Simulation summary

amorphous InGaZnO4 (cooled at 270 K/ps), Ga atom (bonded to 4 O and 1 H; to 5 O without the defect; 1.82 Å from the defect) at an O vacancy holding one H (charge +1; as H on metal; the missing O was bonded to 1 In, 1 Ga and 1 Zn; nearest metals Ga at 1.8 Å, Zn at 1.9 Å, In at 2.2 Å, Zn at 3.2 Å and Ga at 3.2 Å)
functional: DFT (r2SCAN)
remark: such values missed their lab check; a learned potential made the glass
C_Q (e²qQ/h) of ⁷¹Ga: -17.4 MHz
η (EFG): 0.22

am-Ga2O3, Ga atom (bonded to 4 O at 1.84 to 1.90 Å), defect-free, quenched sample 3
functional: LAK on r2SCAN geometries
remark: such values missed their lab check; a learned potential made the glass; the sign means little, as η is near 1
C_Q (e²qQ/h) of ⁷¹Ga: 15.3 MHz

non-crystalline In–Ga–Zn oxide with [In]:[Ga]:[Zn] = 1:3:2, Ga atom (neighbours O at 1.79, 1.81, 1.88 and 1.98 Å; nearest metal Ga at 2.90 Å; 2.81 Å from the defect) at interstitial H (charge +1; as a hydroxyl; nearest metals Zn at 2.4 Å, Zn at 2.5 Å, In at 2.6 Å, Ga at 2.6 Å and In at 2.7 Å)
functional: LAK on r2SCAN geometries
remark: such values missed their lab check; a learned potential made the glass
C_Q (e²qQ/h) of ⁷¹Ga: 28.2 MHz
η (EFG): 0.26

amorphous oxide of In and Ga in the atomic ratio 1:1, Ga atom (bonded to 4 O; to 5 O without the defect; 2.72 Å from the defect) at an O vacancy (charge 0; the missing O was bonded to 1 In and 3 Ga; nearest metals In at 1.5 Å, Ga at 1.6 Å, Ga at 2.7 Å, Ga at 2.7 Å and Ga at 3.1 Å)
functional: HSE06 on r2SCAN geometries
remark: such values missed their lab check; a learned potential made the glass; includes a lasting rearrangement of the glass; the sign means little, as η is near 1
C_Q (e²qQ/h) of ⁷¹Ga: 15.7 MHz